With r2SCAN, we obtain for a Ga atom (bonded to 5 O; 2.10 Å from the defect) at an O vacancy (charge +2; the missing O was bonded to 3 In and 1 Ga; nearest metals Ga at 2.1 Å, In at 2.3 Å, In at 2.4 Å, In at 2.5 Å and Zn at 3.1 Å) in amorphous InGaZnO4 (remark: not checked against measurements; a learned potential made the glass; includes a lasting rearrangement of the glass; without the cell's charged background, about 0.2 eV higher per unit of positive charge; with the core hole its sign may differ) a Ga 1s binding energy shift without final-state effects, relative to the Ga average in the defect-free film of 0.23 eV and an initial-state gallium 1s core-electron binding energy minus that of the same atom without the defect of 0.35 eV. Calculations on a Ga atom (bonded to 5 O; to 6 O without the defect; 3.56 Å from the defect) at interstitial H (charge -1; as H on metal; nearest metals In at 1.8 Å, In at 2.5 Å, In at 2.9 Å, Zn at 3.3 Å and Zn at 3.5 Å) in amorphous phase of In-Ga-Zn-O with 4:1:1 cation stoichiometry with r2SCAN (remark: not checked against measurements; a learned potential made the glass; usually not the lowest form at this charge; includes a lasting rearrangement of the glass; without the cell's charged background, about 0.2 eV higher per unit of positive charge; with the core hole its sign may differ) yield a Ga 1s binding energy shift without final-state effects, relative to the Ga average in the defect-free film of -0.03 eV and an initial-state gallium 1s core-electron binding energy minus that of the same atom without the defect of 0.11 eV. With r2SCAN, we obtain for a Ga atom (bonded to 4 O; 3.93 Å from the defect) at an O vacancy (charge +2; the missing O was bonded to 1 Ga and 3 Zn; nearest metals Ga at 2.1 Å, Zn at 2.2 Å, Zn at 2.2 Å, Zn at 2.2 Å and Ga at 3.0 Å) in amorphous Ga-Zn-O with Ga:Zn = 1:1 (remark: not checked against measurements; a learned potential made the glass; includes a lasting rearrangement of the glass; without the cell's charged background, about 0.2 eV higher per unit of positive charge; with the core hole its sign may differ) a Ga 1s binding energy shift without final-state effects, relative to the Ga average in the defect-free film of 0.32 eV and an initial-state gallium 1s core-electron binding energy minus that of the same atom without the defect of 0.21 eV. Calculations on a Ga atom (bonded to 4 O; to 5 O without the defect; 2.24 Å from the defect) at an O vacancy (charge 0; the missing O was bonded to 4 Ga; nearest metals Ga at 1.4 Å, Ga at 2.0 Å, Ga at 2.1 Å, Ga at 2.2 Å and Ga at 3.4 Å) in amorphous Ga₂O₃ with r2SCAN (remark: not checked against measurements; a learned potential made the glass; with the core hole its sign may differ) yield a Ga 1s binding energy shift without final-state effects, relative to the Ga average in the defect-free film of 0.35 eV and an initial-state gallium 1s core-electron binding energy minus that of the same atom without the defect of 0.29 eV. With r2SCAN, we obtain for a Ga atom (with a share of the trapped electrons; neighbours O at 1.90, 1.91 and 1.99 Å; nearest metal In at 2.60 Å; 4.14 Å from the defect) at interstitial H (charge -1; as a hydroxyl; nearest metals In at 2.4 Å, In at 2.5 Å, In at 2.6 Å, Ga at 2.8 Å and In at 3.1 Å) in amorphous In-Ga oxide (In:Ga = 2:1) (remark: not checked against measurements; a learned potential made the glass; the structure isn't a minimum in HSE06; it may ionize in a larger cell; metals trap two of the electrons, and in HSE06 such forms are almost never as stable as charge +1; without the cell's charged background, about 0.2 eV higher per unit of positive charge; with the core hole its sign may differ) a Ga 1s binding energy shift without final-state effects, relative to the Ga average in the defect-free film of -0.13 eV and an initial-state gallium 1s core-electron binding energy minus that of the same atom without the defect of -0.18 eV. With r2SCAN, we obtain for a Ga atom (bonded to 5 O; 3.89 Å from the defect) at an O vacancy holding one H (charge +1; as H on metal; the missing O was bonded to 3 Ga; nearest metals Ga at 1.9 Å, Ga at 2.3 Å, Ga at 2.3 Å, Zn at 2.5 Å and Ga at 3.4 Å) in amorphous phase of In-Ga-Zn-O with 1:2:1 cation stoichiometry (remark: not checked against measurements; a learned potential made the glass; without the cell's charged background, about 0.2 eV higher per unit of positive charge; with the core hole its sign may differ) a Ga 1s binding energy shift without final-state effects, relative to the Ga average in the defect-free film of -0.01 eV and an initial-state gallium 1s core-electron binding energy minus that of the same atom without the defect of -0.06 eV. Calculations on a Ga atom (bonded to 6 O; to 5 O without the defect; 2.83 Å from the defect) at interstitial H (charge +1; as a hydroxyl; nearest metals In at 2.6 Å, In at 2.8 Å, Ga at 2.8 Å, In at 2.9 Å and Ga at 3.1 Å) in amorphous In-Ga-Zn oxide (In:Ga:Zn = 2:1:1) with r2SCAN (remark: not checked against measurements; a learned potential made the glass; without the cell's charged background, about 0.2 eV higher per unit of positive charge; with the core hole its sign may differ) yield a Ga 1s binding energy shift without final-state effects, relative to the Ga average in the defect-free film of 0.48 eV and an initial-state gallium 1s core-electron binding energy minus that of the same atom without the defect of 0.34 eV. Calculations on a Ga atom (bonded to 4 O; 3.07 Å from the defect) at interstitial H (charge -1; as H on metal; nearest metals In at 1.9 Å, In at 2.0 Å, Ga at 2.6 Å, Ga at 3.1 Å and In at 3.1 Å) in amorphous phase of In-Ga-Zn-O with 2:2:1 cation stoichiometry with r2SCAN (remark: not checked against measurements; a learned potential made the glass; usually not the lowest form at this charge; without the cell's charged background, about 0.2 eV higher per unit of positive charge; with the core hole its sign may differ) yield a Ga 1s binding energy shift without final-state effects, relative to the Ga average in the defect-free film of 0.14 eV and an initial-state gallium 1s core-electron binding energy minus that of the same atom without the defect of 0.01 eV. With r2SCAN, we obtain for a Ga atom (bonded to 5 O; 3.00 Å from the defect) at interstitial H (charge -1; as a hydroxyl; nearest metals Zn at 2.4 Å, Ga at 2.5 Å, In at 2.7 Å, In at 2.7 Å and In at 2.7 Å) in amorphous phase of In-Ga-Zn-O with 2:1:3 cation stoichiometry (remark: not checked against measurements; a learned potential made the glass; metals trap two of the electrons, and in HSE06 such forms are almost never as stable as charge +1; includes a lasting rearrangement of the glass; without the cell's charged background, about 0.2 eV higher per unit of positive charge; with the core hole its sign may differ) a Ga 1s binding energy shift without final-state effects, relative to the Ga average in the defect-free film of -0.04 eV and an initial-state gallium 1s core-electron binding energy minus that of the same atom without the defect of -0.07 eV. Calculations on a Ga atom (bonded to 4 O; 3.44 Å from the defect) at an O vacancy (charge +2; the missing O was bonded to 2 In and 2 Zn; nearest metals Zn at 2.2 Å, In at 2.4 Å, In at 2.5 Å, Zn at 2.7 Å and Ga at 3.4 Å) in amorphous phase of In-Ga-Zn-O with 3:1:1 cation stoichiometry with r2SCAN (remark: not checked against measurements; a learned potential made the glass; without the cell's charged background, about 0.2 eV higher per unit of positive charge; with the core hole its sign may differ) yield a Ga 1s binding energy shift without final-state effects, relative to the Ga average in the defect-free film of -0.23 eV and an initial-state gallium 1s core-electron binding energy minus that of the same atom without the defect of -0.01 eV. With r2SCAN, we obtain for a Ga atom (neighbours O at 1.85, 1.85 and 1.89 Å; H at 1.60 Å; nearest metal Ga at 3.03 Å; 1.6 Å from the defect) at an O vacancy holding one H (charge +1; as H on metal; the missing O was bonded to 2 In, 1 Ga and 1 Zn; nearest metals Ga at 1.9 Å, Zn at 2.5 Å, In at 2.7 Å, In at 3.1 Å and In at 3.6 Å) in amorphous In-Ga-Zn oxide (In:Ga:Zn = 3:2:1) (remark: not checked against measurements; a learned potential made the glass; without the cell's charged background, about 0.2 eV higher per unit of positive charge; with the core hole its sign may differ) a Ga 1s binding energy shift without final-state effects, relative to the Ga average in the defect-free film of 0.04 eV and an initial-state gallium 1s core-electron binding energy minus that of the same atom without the defect of 0.12 eV. Calculations on a Ga atom (bonded to 4 O; 3.31 Å from the defect) at an O vacancy (charge 0; the missing O was bonded to 4 Ga; nearest metals Ga at 1.8 Å, Ga at 2.1 Å, Ga at 2.3 Å, Ga at 2.3 Å and Ga at 3.2 Å) in amorphous In-Ga-O with In:Ga = 1:2 with r2SCAN (remark: not checked against measurements; a learned potential made the glass; with the core hole its sign may differ) yield a Ga 1s binding energy shift without final-state effects, relative to the Ga average in the defect-free film of 0.30 eV and an initial-state gallium 1s core-electron binding energy minus that of the same atom without the defect of 0.14 eV. Calculations on a Ga atom (bonded to 5 O; 3.21 Å from the defect) at an O vacancy holding one H (charge -1; as H on metal; the missing O was bonded to 2 In and 1 Ga; nearest metals Ga at 1.7 Å, In at 2.1 Å, Zn at 2.7 Å, In at 3.4 Å and Zn at 3.5 Å) in amorphous phase of In-Ga-Zn-O with 4:2:3 cation stoichiometry with r2SCAN (remark: not checked against measurements; a learned potential made the glass; it may ionize in a larger cell; metals trap two of the electrons, and in HSE06 such forms are almost never as stable as charge +1; includes a lasting rearrangement of the glass; without the cell's charged background, about 0.2 eV higher per unit of positive charge; with the core hole its sign may differ) yield a Ga 1s binding energy shift without final-state effects, relative to the Ga average in the defect-free film of 0.37 eV and an initial-state gallium 1s core-electron binding energy minus that of the same atom without the defect of 0.06 eV. Calculations on a Ga atom (bonded to 6 O; to 5 O without the defect; 3.87 Å from the defect) at an O vacancy holding one H (charge -1; as H on metal; the missing O was bonded to 1 In and 2 Ga; nearest metals Ga at 1.7 Å, In at 1.8 Å, Ga at 2.3 Å, Ga at 3.2 Å and Ga at 3.3 Å) in amorphous phase of In-Ga-Zn-O with 1:4:1 cation stoichiometry with r2SCAN (remark: not checked against measurements; a learned potential made the glass; metals trap two of the electrons, and in HSE06 such forms are almost never as stable as charge +1; without the cell's charged background, about 0.2 eV higher per unit of positive charge; with the core hole its sign may differ) yield a Ga 1s binding energy shift without final-state effects, relative to the Ga average in the defect-free film of 0.02 eV and an initial-state gallium 1s core-electron binding energy minus that of the same atom without the defect of 0.17 eV. Calculations on a Ga atom (neighbours O at 1.89, 1.89, 1.99 and 2.02 Å; H at 1.71 Å; nearest metal In at 3.01 Å; 1.71 Å from the defect) at an O vacancy holding one H (charge +1; as H on metal; the missing O was bonded to 1 Ga and 2 Zn; nearest metals Ga at 1.8 Å, Zn at 2.0 Å, Zn at 2.3 Å, Zn at 2.9 Å and Zn at 3.2 Å) in amorphous phase of In-Ga-Zn-O with 5:1:3 cation stoichiometry with r2SCAN (remark: not checked against measurements; a learned potential made the glass; without the cell's charged background, about 0.2 eV higher per unit of positive charge; with the core hole its sign may differ) yield a Ga 1s binding energy shift without final-state effects, relative to the Ga average in the defect-free film of 0.83 eV and an initial-state gallium 1s core-electron binding energy minus that of the same atom without the defect of 0.59 eV. Calculations on a Ga atom (bonded to 4 O; to 5 O without the defect; 3.94 Å from the defect) at an O vacancy (charge 0; the missing O was bonded to 2 Ga and 2 Zn; nearest metals Zn at 1.6 Å, Ga at 1.6 Å, Zn at 2.2 Å, Ga at 2.3 Å and Ga at 3.2 Å) in amorphous Ga-Zn-O with Ga:Zn = 5:1 with r2SCAN (remark: not checked against measurements; a learned potential made the glass; with the core hole its sign may differ) yield a Ga 1s binding energy shift without final-state effects, relative to the Ga average in the defect-free film of -0.40 eV and an initial-state gallium 1s core-electron binding energy minus that of the same atom without the defect of -0.02 eV. With r2SCAN, we obtain for a Ga atom (bonded to 5 O; 3.34 Å from the defect) at interstitial H (charge -1; as H on metal; nearest metals In at 1.8 Å, In at 1.9 Å, Ga at 3.1 Å, Ga at 3.3 Å and In at 3.3 Å) in amorphous phase of In-Ga-Zn-O with 10:1:1 cation stoichiometry (remark: not checked against measurements; a learned potential made the glass; usually not the lowest form at this charge; includes a lasting rearrangement of the glass; without the cell's charged background, about 0.2 eV higher per unit of positive charge; with the core hole its sign may differ) a Ga 1s binding energy shift without final-state effects, relative to the Ga average in the defect-free film of 0.32 eV and an initial-state gallium 1s core-electron binding energy minus that of the same atom without the defect of 0.08 eV. Calculations on a Ga atom (bonded to 5 O; 3.91 Å from the defect) at an O vacancy holding one H (charge +1; as H on metal; the missing O was bonded to 3 In; nearest metals In at 2.0 Å, In at 2.2 Å, In at 2.5 Å, Ga at 3.4 Å and In at 3.4 Å) in amorphous In-Ga oxide (In:Ga = 1:1) with r2SCAN (remark: not checked against measurements; a learned potential made the glass; without the cell's charged background, about 0.2 eV higher per unit of positive charge; with the core hole its sign may differ) yield a Ga 1s binding energy shift without final-state effects, relative to the Ga average in the defect-free film of -0.24 eV and an initial-state gallium 1s core-electron binding energy minus that of the same atom without the defect of 0.07 eV. Calculations on a Ga atom (bonded to 4 O; 3.83 Å from the defect) at an O vacancy (charge +2; the missing O was bonded to 3 Ga; nearest metals Ga at 2.0 Å, Ga at 2.1 Å, Ga at 2.5 Å, In at 3.0 Å and Ga at 3.3 Å) in amorphous In-Ga oxide (In:Ga = 1:5) with r2SCAN (remark: not checked against measurements; a learned potential made the glass; without the cell's charged background, about 0.2 eV higher per unit of positive charge; with the core hole its sign may differ) yield a Ga 1s binding energy shift without final-state effects, relative to the Ga average in the defect-free film of 0.50 eV and an initial-state gallium 1s core-electron binding energy minus that of the same atom without the defect of -0.08 eV.